Relaxed structures from a DFT study of the reaction AlMe2(OiPr) → AlMe(OiPr)* + Me* (dissociative adsorption) on bare Ta(110)

They can include metastable forms and reference structures, such as a clean host or a free molecule. Learned potentials proposed many of the starting structures, and made any amorphous part.

A slab (AlC5H13OTa64), relaxed in r2SCAN+rVV10 with the first 32 atoms held:
84
Lattice="11.4097 0 0 -3.8032 10.7572 0 0 0 27.5" pbc="T T F"
Ta 0.951 1.345 6
Ta 3.803 1.345 6
Ta 6.656 1.345 6
Ta 9.508 1.345 6
Ta 0 4.034 6
Ta 2.852 4.034 6
Ta 5.705 4.034 6
Ta 8.557 4.034 6
Ta -0.951 6.723 6
Ta 1.902 6.723 6
Ta 4.754 6.723 6
Ta 7.606 6.723 6
Ta -1.902 9.412 6
Ta 0.951 9.412 6
Ta 3.803 9.412 6
Ta 6.656 9.412 6
Ta 0 0 8.329
Ta 2.852 0 8.329
Ta 5.705 0 8.329
Ta 8.557 0 8.329
Ta -0.951 2.689 8.329
Ta 1.902 2.689 8.329
Ta 4.754 2.689 8.329
Ta 7.606 2.689 8.329
Ta -1.902 5.379 8.329
Ta 0.951 5.379 8.329
Ta 3.803 5.379 8.329
Ta 6.656 5.379 8.329
Ta -2.852 8.068 8.329
Ta 0 8.068 8.329
Ta 2.852 8.068 8.329
Ta 5.705 8.068 8.329
Ta 0.95 1.327 10.63
Ta 9.514 1.341 10.621
Ta 6.656 1.362 10.632
Ta -0.008 4.023 10.626
Ta 5.7 4.035 10.636
Ta 8.565 4.029 10.63
Ta -0.955 6.716 10.641
Ta 7.616 6.727 10.642
Ta -1.917 9.407 10.645
Ta 3.809 9.448 10.614
Ta 3.794 1.358 10.659
Ta 2.863 4.066 10.715
Ta 1.881 6.727 10.675
Ta 4.745 6.732 10.69
Ta 0.945 9.421 10.658
Ta 6.647 9.388 10.656
Ta 1.947 2.611 12.841
Ta 6.752 5.298 12.838
Ta 2.789 0.015 12.897
Ta 8.526 0.047 12.855
Ta 5.646 0.102 12.901
Ta 7.675 2.648 12.89
Ta -0.944 2.682 12.865
Ta 4.812 2.714 12.892
Ta -1.863 5.363 12.904
Ta 0.856 5.372 12.922
Ta -0.058 8.06 12.924
Ta 8.531 8.07 12.915
Ta 2.726 8.266 12.889
Ta 7.591 10.718 12.88
Ta 5.714 7.995 12.973
Ta 3.842 5.457 13.065
H 5.556 6.217 13.961
C 3.782 7.423 14.559
H 4.018 8.536 14.644
O 2.155 5.217 14.72
H 2.248 3.185 15.11
Al 1.725 7.056 15.104
H 4.19 6.99 15.474
C 2.181 4.121 15.707
H 0.034 4.106 15.875
H 4.329 4.234 15.888
C 0.914 4.088 16.524
C 3.442 4.229 16.53
C 1.339 7.49 16.971
H 0.89 3.159 17.098
H 3.432 5.139 17.134
H 1.472 8.57 17.088
H 3.517 3.372 17.202
H 0.866 4.925 17.22
H 0.306 7.265 17.246
H 1.996 7.001 17.696

A slab (AlC5H13OTa64), relaxed in r2SCAN+rVV10 with the first 32 atoms held:
84
Lattice="11.4097 0 0 -3.8032 10.7572 0 0 0 27.5" pbc="T T F"
Ta 0.951 1.345 6
Ta 3.803 1.345 6
Ta 6.656 1.345 6
Ta 9.508 1.345 6
Ta 0 4.034 6
Ta 2.852 4.034 6
Ta 5.705 4.034 6
Ta 8.557 4.034 6
Ta -0.951 6.723 6
Ta 1.902 6.723 6
Ta 4.754 6.723 6
Ta 7.606 6.723 6
Ta -1.902 9.412 6
Ta 0.951 9.412 6
Ta 3.803 9.412 6
Ta 6.656 9.412 6
Ta 0 0 8.329
Ta 2.852 0 8.329
Ta 5.705 0 8.329
Ta 8.557 0 8.329
Ta -0.951 2.689 8.329
Ta 1.902 2.689 8.329
Ta 4.754 2.689 8.329
Ta 7.606 2.689 8.329
Ta -1.902 5.379 8.329
Ta 0.951 5.379 8.329
Ta 3.803 5.379 8.329
Ta 6.656 5.379 8.329
Ta -2.852 8.068 8.329
Ta 0 8.068 8.329
Ta 2.852 8.068 8.329
Ta 5.705 8.068 8.329
Ta 0.953 1.344 10.646
Ta 6.663 1.348 10.629
Ta 9.506 1.348 10.636
Ta -0.009 4.033 10.619
Ta 2.847 4.037 10.648
Ta 5.702 4.032 10.649
Ta 8.561 4.039 10.641
Ta 7.598 6.722 10.646
Ta 6.662 9.416 10.639
Ta 3.808 1.335 10.655
Ta -0.951 6.718 10.65
Ta 1.895 6.732 10.663
Ta 4.749 6.72 10.65
Ta -1.901 9.411 10.665
Ta 0.946 9.392 10.677
Ta 3.795 9.41 10.671
Ta 1.933 10.73 12.825
Ta 11.38 0.029 12.895
Ta 2.794 0.059 12.886
Ta 1.902 2.685 12.891
Ta 4.761 2.675 12.893
Ta 7.616 2.681 12.886
Ta 10.45 2.708 12.876
Ta 6.688 5.346 12.894
Ta -1.89 5.388 12.901
Ta 0.94 5.387 12.858
Ta 3.832 5.35 12.874
Ta 5.725 8.059 12.851
Ta 8.501 8.074 12.881
Ta 4.761 10.752 12.863
Ta -0.055 8.018 13.082
Ta 2.877 8.045 13.176
H -0.929 8.931 14.848
O 2.829 7.954 15.222
Al 1.266 6.94 15.319
C -0.177 8.406 15.511
H 4.478 9.062 15.683
H 0.33 9.226 16.028
H 4.904 6.674 16.223
H -0.839 7.895 16.218
C 3.733 8.479 16.241
H 2.508 10.216 16.597
H 2.037 5.004 16.834
H 0.283 5.145 16.833
C 1.213 5.72 16.851
C 4.413 7.328 16.948
C 2.963 9.399 17.161
H 3.696 6.741 17.524
H 5.173 7.714 17.629
H 2.181 8.852 17.695
H 1.25 6.261 17.803
H 3.639 9.83 17.901

A slab (AlC5H13OTa64), relaxed in r2SCAN+rVV10 with the first 32 atoms held:
84
Lattice="11.4097 0 0 -3.8032 10.7572 0 0 0 27.5" pbc="T T F"
Ta 0.951 1.345 6
Ta 3.803 1.345 6
Ta 6.656 1.345 6
Ta 9.508 1.345 6
Ta 0 4.034 6
Ta 2.852 4.034 6
Ta 5.705 4.034 6
Ta 8.557 4.034 6
Ta -0.951 6.723 6
Ta 1.902 6.723 6
Ta 4.754 6.723 6
Ta 7.606 6.723 6
Ta -1.902 9.412 6
Ta 0.951 9.412 6
Ta 3.803 9.412 6
Ta 6.656 9.412 6
Ta 0 0 8.329
Ta 2.852 0 8.329
Ta 5.705 0 8.329
Ta 8.557 0 8.329
Ta -0.951 2.689 8.329
Ta 1.902 2.689 8.329
Ta 4.754 2.689 8.329
Ta 7.606 2.689 8.329
Ta -1.902 5.379 8.329
Ta 0.951 5.379 8.329
Ta 3.803 5.379 8.329
Ta 6.656 5.379 8.329
Ta -2.852 8.068 8.329
Ta 0 8.068 8.329
Ta 2.852 8.068 8.329
Ta 5.705 8.068 8.329
Ta 0.944 1.348 10.636
Ta 6.652 1.348 10.644
Ta 9.508 1.341 10.633
Ta 3.793 1.355 10.647
Ta 8.549 4.032 10.64
Ta 7.617 6.727 10.644
Ta -1.897 9.415 10.649
Ta 0.962 9.403 10.648
Ta 3.81 9.412 10.617
Ta 6.653 9.411 10.641
Ta 0.011 4.044 10.68
Ta 2.854 4.041 10.664
Ta 5.699 4.041 10.663
Ta -0.944 6.724 10.656
Ta 1.911 6.704 10.666
Ta 4.756 6.733 10.654
Ta 1.87 2.734 12.826
Ta 2.851 0.028 12.894
Ta 5.707 0.003 12.894
Ta 11.404 0.006 12.883
Ta 4.797 2.641 12.876
Ta 7.631 2.66 12.896
Ta 10.442 2.685 12.858
Ta 6.703 5.378 12.875
Ta 9.496 5.384 12.863
Ta 2.845 8.048 12.851
Ta -0.017 8.095 12.888
Ta 5.711 8.066 12.872
Ta 8.537 8.098 12.896
Ta 4.749 10.742 12.875
Ta 0.93 5.438 13.203
Ta 3.868 5.382 13.179
H -0.12 4.933 15.047
O 3.799 5.32 15.226
Al 2.405 6.558 15.343
C 0.746 5.356 15.62
H 5.161 3.871 15.694
H 6.177 6.098 16.075
H 1.094 4.502 16.206
C 4.599 4.64 16.24
H 0.252 6.063 16.296
H 3.014 3.271 16.753
H 3.489 8.382 16.794
C 5.564 5.631 16.851
C 2.576 7.785 16.858
H 1.734 8.483 16.871
C 3.683 3.979 17.245
H 5.027 6.414 17.389
H 6.229 5.119 17.549
H 3.088 4.723 17.782
H 2.582 7.256 17.818
H 4.279 3.432 17.977

A slab (AlC5H13OTa64), relaxed in r2SCAN+rVV10 with the first 32 atoms held:
84
Lattice="11.4097 0 0 -3.8032 10.7572 0 0 0 27.5" pbc="T T F"
Ta 0.951 1.345 6
Ta 3.803 1.345 6
Ta 6.656 1.345 6
Ta 9.508 1.345 6
Ta 0 4.034 6
Ta 2.852 4.034 6
Ta 5.705 4.034 6
Ta 8.557 4.034 6
Ta -0.951 6.723 6
Ta 1.902 6.723 6
Ta 4.754 6.723 6
Ta 7.606 6.723 6
Ta -1.902 9.412 6
Ta 0.951 9.412 6
Ta 3.803 9.412 6
Ta 6.656 9.412 6
Ta 0 0 8.329
Ta 2.852 0 8.329
Ta 5.705 0 8.329
Ta 8.557 0 8.329
Ta -0.951 2.689 8.329
Ta 1.902 2.689 8.329
Ta 4.754 2.689 8.329
Ta 7.606 2.689 8.329
Ta -1.902 5.379 8.329
Ta 0.951 5.379 8.329
Ta 3.803 5.379 8.329
Ta 6.656 5.379 8.329
Ta -2.852 8.068 8.329
Ta 0 8.068 8.329
Ta 2.852 8.068 8.329
Ta 5.705 8.068 8.329
Ta 0.951 1.327 10.632
Ta 9.502 1.348 10.621
Ta 6.657 1.363 10.63
Ta -0.007 3.999 10.613
Ta 5.72 4.039 10.645
Ta 4.758 6.73 10.64
Ta 7.597 6.719 10.642
Ta -1.897 9.412 10.636
Ta 3.811 9.423 10.626
Ta 6.648 9.417 10.63
Ta 3.813 1.332 10.66
Ta 2.858 4.027 10.657
Ta 8.566 4.058 10.657
Ta -0.942 6.714 10.69
Ta 1.922 6.719 10.675
Ta 0.942 9.38 10.715
Ta 5.661 0.079 12.842
Ta 8.461 8.148 12.837
Ta 8.552 0.006 12.866
Ta 11.342 0.041 12.891
Ta -0.92 2.642 12.855
Ta 1.962 2.586 12.902
Ta 4.818 2.675 12.898
Ta 7.623 2.729 12.88
Ta 1.076 5.179 12.89
Ta 3.861 5.386 12.923
Ta 6.683 5.377 12.915
Ta 2.949 8.073 12.922
Ta 5.666 8.084 12.904
Ta -1.009 10.732 12.892
Ta -1.911 5.451 12.973
Ta -0.039 7.987 13.065
H -1.751 7.229 13.961
H -0.226 4.913 14.643
C 0.023 6.024 14.56
O 1.648 8.226 14.72
Al 2.078 6.387 15.105
H 1.553 10.257 15.111
H -0.382 6.461 15.474
C 1.621 9.321 15.708
H -0.526 9.205 15.889
H 3.768 9.337 15.875
C 0.361 9.212 16.531
C 2.889 9.355 16.524
C 2.468 5.953 16.971
H 2.334 4.873 17.09
H 0.373 8.303 17.136
H 2.913 10.284 17.098
H 3.502 6.178 17.242
H 2.937 8.518 17.22
H 0.285 10.069 17.202
H 1.814 6.443 17.698

A slab (AlC5H13OTa64), relaxed in r2SCAN+rVV10 with the first 32 atoms held:
84
Lattice="11.4097 0 0 -3.8032 10.7572 0 0 0 27.5" pbc="T T F"
Ta 0.951 1.345 6
Ta 3.803 1.345 6
Ta 6.656 1.345 6
Ta 9.508 1.345 6
Ta 0 4.034 6
Ta 2.852 4.034 6
Ta 5.705 4.034 6
Ta 8.557 4.034 6
Ta -0.951 6.723 6
Ta 1.902 6.723 6
Ta 4.754 6.723 6
Ta 7.606 6.723 6
Ta -1.902 9.412 6
Ta 0.951 9.412 6
Ta 3.803 9.412 6
Ta 6.656 9.412 6
Ta 0 0 8.329
Ta 2.852 0 8.329
Ta 5.705 0 8.329
Ta 8.557 0 8.329
Ta -0.951 2.689 8.329
Ta 1.902 2.689 8.329
Ta 4.754 2.689 8.329
Ta 7.606 2.689 8.329
Ta -1.902 5.379 8.329
Ta 0.951 5.379 8.329
Ta 3.803 5.379 8.329
Ta 6.656 5.379 8.329
Ta -2.852 8.068 8.329
Ta 0 8.068 8.329
Ta 2.852 8.068 8.329
Ta 5.705 8.068 8.329
Ta 3.803 1.344 10.648
Ta 9.515 1.349 10.625
Ta 0.01 4.036 10.64
Ta 2.86 4.025 10.648
Ta 5.707 4.042 10.641
Ta 8.563 4.036 10.64
Ta -0.959 6.714 10.608
Ta 7.603 6.733 10.648
Ta -1.909 9.412 10.646
Ta 0.954 1.344 10.656
Ta 6.65 1.34 10.669
Ta 1.895 6.722 10.652
Ta 4.753 6.726 10.676
Ta 0.948 9.426 10.664
Ta 3.794 9.413 10.656
Ta 6.649 9.419 10.651
Ta 8.554 0.013 12.83
Ta 2.817 0.001 12.887
Ta -0.951 2.693 12.88
Ta 1.892 2.732 12.894
Ta 4.75 2.705 12.853
Ta 7.609 2.669 12.867
Ta 6.727 5.344 12.866
Ta -1.864 5.391 12.881
Ta 0.946 5.389 12.898
Ta 3.822 5.386 12.938
Ta 5.722 8.037 12.943
Ta -0.027 8.069 12.85
Ta 2.805 8.081 12.935
Ta 8.539 8.084 12.912
Ta 7.583 10.754 12.904
Ta 5.688 0.021 13.177
C 4.21 7.125 14.624
H 4.135 6.122 15.104
H 5.149 7.529 15.08
H 3.4 7.709 15.123
Al 0.656 9.22 15.224
O 1.817 10.65 15.249
H 6.745 1.512 15.763
H 4.285 10.241 16.119
C 6.296 0.662 16.291
H 4.485 1.719 16.77
H -0.298 7.616 16.941
C 3.584 10.565 16.894
C 0.176 8.597 17.014
C 5.273 1.166 17.284
H 3.165 9.685 17.386
H -0.545 9.277 17.476
H 7.946 0.384 17.634
H 1.033 8.51 17.688
H 4.825 0.343 17.842
H 5.757 1.839 17.994

A slab (AlC5H13OTa64), relaxed in r2SCAN+rVV10 with the first 32 atoms held:
84
Lattice="11.4097 0 0 -3.8032 10.7572 0 0 0 27.5" pbc="T T F"
Ta 0.951 1.345 6
Ta 3.803 1.345 6
Ta 6.656 1.345 6
Ta 9.508 1.345 6
Ta 0 4.034 6
Ta 2.852 4.034 6
Ta 5.705 4.034 6
Ta 8.557 4.034 6
Ta -0.951 6.723 6
Ta 1.902 6.723 6
Ta 4.754 6.723 6
Ta 7.606 6.723 6
Ta -1.902 9.412 6
Ta 0.951 9.412 6
Ta 3.803 9.412 6
Ta 6.656 9.412 6
Ta 0 0 8.329
Ta 2.852 0 8.329
Ta 5.705 0 8.329
Ta 8.557 0 8.329
Ta -0.951 2.689 8.329
Ta 1.902 2.689 8.329
Ta 4.754 2.689 8.329
Ta 7.606 2.689 8.329
Ta -1.902 5.379 8.329
Ta 0.951 5.379 8.329
Ta 3.803 5.379 8.329
Ta 6.656 5.379 8.329
Ta -2.852 8.068 8.329
Ta 0 8.068 8.329
Ta 2.852 8.068 8.329
Ta 5.705 8.068 8.329
Ta 3.802 1.344 10.647
Ta 9.515 1.348 10.626
Ta 0.01 4.036 10.64
Ta 2.861 4.025 10.648
Ta 5.707 4.041 10.641
Ta 8.563 4.037 10.641
Ta -0.96 6.716 10.608
Ta 7.603 6.733 10.647
Ta -1.908 9.414 10.646
Ta 0.953 1.344 10.655
Ta 6.651 1.34 10.669
Ta 1.895 6.723 10.653
Ta 4.754 6.726 10.677
Ta 0.948 9.426 10.664
Ta 3.794 9.412 10.656
Ta 6.649 9.42 10.651
Ta 8.556 0.014 12.83
Ta 2.815 0.003 12.89
Ta -0.95 2.693 12.879
Ta 1.892 2.732 12.895
Ta 4.75 2.705 12.851
Ta 7.61 2.67 12.868
Ta 6.727 5.345 12.865
Ta -1.864 5.39 12.883
Ta 0.947 5.389 12.899
Ta 3.822 5.386 12.937
Ta 5.718 8.039 12.945
Ta -0.03 8.072 12.85
Ta 2.805 8.081 12.937
Ta 8.538 8.086 12.908
Ta 7.582 10.756 12.907
Ta 5.689 0.022 13.175
C 4.212 7.117 14.628
H 4.138 6.11 15.103
H 5.148 7.519 15.087
H 3.399 7.697 15.127
Al 0.685 9.203 15.223
O 1.821 10.654 15.246
H 6.911 1.396 15.744
C 6.285 0.679 16.288
H 4.629 2.047 16.421
H 4.079 10.007 16.458
H -0.587 7.862 16.96
C 0.296 8.503 17.008
C 5.237 1.425 17.082
C 3.361 10.518 17.106
H 1.126 7.882 17.362
H 4.582 0.735 17.617
H 2.765 9.775 17.639
H 7.726 0.342 17.839
H 5.723 2.073 17.813
H 0.113 9.277 17.758

A slab (AlC5H13OTa64), relaxed in r2SCAN+rVV10 with the first 32 atoms held:
84
Lattice="11.4097 0 0 -3.8032 10.7572 0 0 0 27.5" pbc="T T F"
Ta 0.951 1.345 6
Ta 3.803 1.345 6
Ta 6.656 1.345 6
Ta 9.508 1.345 6
Ta 0 4.034 6
Ta 2.852 4.034 6
Ta 5.705 4.034 6
Ta 8.557 4.034 6
Ta -0.951 6.723 6
Ta 1.902 6.723 6
Ta 4.754 6.723 6
Ta 7.606 6.723 6
Ta -1.902 9.412 6
Ta 0.951 9.412 6
Ta 3.803 9.412 6
Ta 6.656 9.412 6
Ta 0 0 8.329
Ta 2.852 0 8.329
Ta 5.705 0 8.329
Ta 8.557 0 8.329
Ta -0.951 2.689 8.329
Ta 1.902 2.689 8.329
Ta 4.754 2.689 8.329
Ta 7.606 2.689 8.329
Ta -1.902 5.379 8.329
Ta 0.951 5.379 8.329
Ta 3.803 5.379 8.329
Ta 6.656 5.379 8.329
Ta -2.852 8.068 8.329
Ta 0 8.068 8.329
Ta 2.852 8.068 8.329
Ta 5.705 8.068 8.329
Ta 3.803 1.344 10.648
Ta 9.515 1.349 10.626
Ta 0.009 4.036 10.64
Ta 2.86 4.026 10.648
Ta 5.706 4.042 10.641
Ta 8.562 4.036 10.641
Ta -0.959 6.714 10.607
Ta 7.603 6.733 10.648
Ta -1.91 9.413 10.646
Ta 0.953 1.344 10.656
Ta 6.651 1.34 10.669
Ta 1.894 6.722 10.651
Ta 4.753 6.726 10.676
Ta 0.948 9.426 10.663
Ta 3.794 9.413 10.656
Ta 6.649 9.419 10.651
Ta 8.552 0.014 12.831
Ta -0.027 8.07 12.849
Ta 2.816 0.003 12.887
Ta -0.952 2.692 12.88
Ta 1.894 2.734 12.896
Ta 4.749 2.707 12.852
Ta 7.608 2.668 12.868
Ta 6.727 5.344 12.867
Ta -1.865 5.39 12.881
Ta 0.946 5.39 12.897
Ta 3.822 5.387 12.939
Ta 5.722 8.036 12.942
Ta 2.804 8.082 12.936
Ta 8.538 8.084 12.912
Ta 7.583 10.753 12.905
Ta 5.687 0.021 13.179
C 4.211 7.127 14.625
H 4.133 6.127 15.109
H 5.149 7.531 15.081
H 3.401 7.714 15.121
Al 0.662 9.212 15.224
O 1.811 10.652 15.251
H 6.702 1.538 15.766
H 4.293 10.298 16.105
C 6.277 0.676 16.292
H 4.446 1.69 16.787
H -0.256 7.584 16.938
C 3.589 10.604 16.885
C 0.191 8.577 17.012
C 5.248 1.15 17.293
H 3.195 9.712 17.377
H -0.551 9.238 17.471
H 7.941 0.433 17.624
H 1.048 8.514 17.689
H 4.821 0.313 17.847
H 5.722 1.826 18.007

A slab (AlC5H13OTa64), relaxed in r2SCAN+rVV10 with the first 32 atoms held:
84
Lattice="11.4097 0 0 -3.8032 10.7572 0 0 0 27.5" pbc="T T F"
Ta 0.951 1.345 6
Ta 3.803 1.345 6
Ta 6.656 1.345 6
Ta 9.508 1.345 6
Ta 0 4.034 6
Ta 2.852 4.034 6
Ta 5.705 4.034 6
Ta 8.557 4.034 6
Ta -0.951 6.723 6
Ta 1.902 6.723 6
Ta 4.754 6.723 6
Ta 7.606 6.723 6
Ta -1.902 9.412 6
Ta 0.951 9.412 6
Ta 3.803 9.412 6
Ta 6.656 9.412 6
Ta 0 0 8.329
Ta 2.852 0 8.329
Ta 5.705 0 8.329
Ta 8.557 0 8.329
Ta -0.951 2.689 8.329
Ta 1.902 2.689 8.329
Ta 4.754 2.689 8.329
Ta 7.606 2.689 8.329
Ta -1.902 5.379 8.329
Ta 0.951 5.379 8.329
Ta 3.803 5.379 8.329
Ta 6.656 5.379 8.329
Ta -2.852 8.068 8.329
Ta 0 8.068 8.329
Ta 2.852 8.068 8.329
Ta 5.705 8.068 8.329
Ta 6.656 1.335 10.633
Ta 9.511 1.345 10.648
Ta 0.969 1.366 10.593
Ta -0.001 4.041 10.633
Ta 2.849 4.037 10.639
Ta 5.706 4.017 10.627
Ta 8.562 4.034 10.64
Ta -0.954 6.731 10.648
Ta 4.741 6.723 10.64
Ta 3.802 9.413 10.648
Ta 3.802 1.333 10.656
Ta 1.899 6.733 10.676
Ta 7.614 6.735 10.699
Ta -1.908 9.415 10.659
Ta 0.948 9.417 10.655
Ta 6.644 9.401 10.658
Ta 0.011 0.118 12.815
Ta 6.697 5.266 12.847
Ta 5.677 0.039 12.873
Ta -0.929 2.726 12.904
Ta 1.896 2.702 12.88
Ta 4.766 2.68 12.891
Ta 7.608 2.669 12.88
Ta -1.857 5.377 12.85
Ta 0.976 5.38 12.944
Ta 3.847 5.357 12.85
Ta -0.023 8.07 12.92
Ta -0.978 10.723 12.93
Ta 4.793 10.699 12.926
Ta 5.633 8.029 12.951
Ta -2.857 8.147 13.034
Ta 2.854 8.092 12.966
C 1.359 7.095 14.641
O 7.068 7.866 14.739
H 7.103 5.833 15.132
H 1.319 6.066 15.078
H 2.314 7.479 15.08
Al 6.672 9.701 15.077
H 0.577 7.649 15.194
C 7.114 6.769 15.731
H -2.143 6.772 15.777
H 4.985 6.842 16.005
C 8.424 6.826 16.476
C 5.892 6.797 16.613
C 6.603 10.178 16.973
H 10.604 0.493 17.054
H 8.504 7.75 17.05
H 5.86 5.877 17.2
H 8.493 5.979 17.161
H 5.913 7.645 17.298
H 5.606 10.003 17.388
H 7.328 9.66 17.604
